Fe3Ni intermetallic (Immm); mBEEF (remark: doubtful: it includes the strain energy of another functional's geometry); formation energy -0.05 eV/atom
V2FePt9 (P4/mmm); BEEF-vdW; formation energy -0.34 eV/atom
Ti3Ru2Ga3 intermetallic (P-62m); optB88-vdW (remark: doubtful: it includes the strain energy of another functional's geometry); formation energy -0.47 eV/atom
ScAg2InS4 (scandium silver indium sulfide) (P2/m); LDA (remark: doubtful: it includes the strain energy of another functional's geometry); formation energy -0.82 eV/atom
Ir7Ge3Si (P-6m2); HSE06; formation energy -0.17 eV/atom
KLiMnO2 (C2/m), spins ferromagnetic; PBEsol; formation energy -1.45 eV/atom
MgLaNi2Sn2 (P-3m1); MACE-MPA-0 (machine-learned potential); formation energy -0.50 eV/atom
ZnNi3S4 (P-43m); HSE06 (remark: doubtful: it includes the strain energy of another functional's geometry); formation energy -0.14 eV/atom
ScNaSnS4 (scandium sodium tin sulfide) (Imma); PBEsol; formation energy -1.14 eV/atom
HfRhPdZn intermetallic (I-4m2); r2SCAN; formation energy -0.81 eV/atom
Pd2AuCuSn4 intermetallic (P-3m1); MACE-MPA-0 (machine-learned potential); formation energy -0.32 eV/atom
TaNi4Al5 intermetallic (P4/mmm); r2SCAN; formation energy -0.62 eV/atom
Al6N3As2P (Cm); PET-MAD-S 1.6 (machine-learned potential); formation energy -0.84 eV/atom
Sn3Ag6In2Sr4Ge5 (Fmm2); r2SCAN; formation energy -0.35 eV/atom
Sn2Ca3GeF18 (R32); r2SCAN; formation energy -3.30 eV/atom
LaCrRh6 (P4/mmm); PBEsol; formation energy -0.18 eV/atom